* 1T-platinum diselenide: DFT (LDA) DOS near EF (about ±0.2 eV) 0.253 states/eV per atom, mean Fermi velocity ⟨vF⟩ 4.826 10⁵ m/s
* hcp cobalt: DFT (LDA) (remark: doubtful) mean Fermi velocity ⟨vF⟩ 3.416 10⁵ m/s
* ThCoSi₃ (I4mm), As substitutional on Si (AsSi) (5-fold site), substituted fraction x = 1/15: r2SCAN+SOC (remark: doubtful: the average over energy may be far from the value at the Fermi level itself, and can even change the other way) DOS near EF (about ±0.4 eV) 0.340 states/eV per atom
* PbCdTe2 (R-3m): r2SCAN+SOC DOS near EF (about ±0.2 eV) 0.078 states/eV per atom
* Cs₃P₂Br₉ (P-3m1): DFT (r2SCAN) (remark: doubtful) average electron effective mass 0.39 m_0
* Cd₅HgSe₃Te₃ (Cm): DFT-PBEsol (remark: without LO-TO splitting) highest phonon wavenumber at q = 0 (without LO–TO splitting) 181 cm⁻¹
* (010)-oriented copper germanium selenide surface (Cc), 11.9 Å thick layer: DFT-PBE electron affinity 4.68 eV
* rhombohedral BiAlO₃, neutral Bi vacancy defect (VBi), 40-atom host supercell, chemical potentials taken from the elemental phases: MACE-MPA-0 (machine-learned potential) E_f 4.48 eV
* LiCuS (P63/mmc), (11-20) surface, 5.8 Å film: DFT-PBE electron affinity 3.36 eV
* TiNbC₂ (P4/mmm): PET-MAD-S 1.6 (machine-learned potential) volume 10.8 Å3/atom
* ordered Hf₀.₅Zr₀.₅GeO₄ (I-4): DFT-PBE volume 10.7 Å3/atom
* TiGe₂O₆ (C2): DFT-PBEsol minimum nearest-neighbour distance 1.740 angstrom
* cubic rubidium cadmium fluoride, neutral Cd vacancy defect (VCd), 40-atom supercell: DFT (r2SCAN) (remark: doubtful) total spin moment per cell 2 μ_B
* HfSnS4 (I41/a), (110) surface, 6.6 Å film: PBE0@PBE ionisation energy 6.44 eV
* Hf3Ta9In10 (C2/m): DFT-PBE mean interatomic distance between tantalum and its 11 nearest neighbouring atoms 3.025 angstrom, mean interatomic distance between hafnium and its 11 nearest neighbouring atoms 3.051 angstrom
* CaGeSi (Cm), Zn substitutional on Si (ZnSi), substituted fraction x = 1/12: DFT-PBE substitutional energy 0.53 eV